Compound, Case, Method, Remark, "Mean ICOHP per F-Si bond, added F with 1 Si neighbors [eV]", "Mean ICOBI per F–Si bond, added F with 1 Si neighbours"
"mixed H/F-terminated Si(110), made from the one-H-per-top-Si-atom surface by replacing 0.8 H per nm² with F", A = 1.25 nm² per surface cell, r2SCAN+rVV10, from a provisional projection, -7.85, 0.64